Task: estimate the DFT-PBEsol result for tetragonal La2PdNi3Ga4 in P-4m2, no. 115.
Answer: electronic DOS in a window of about ±0.4 eV centered on the Fermi energy 0.753 states/eV per atom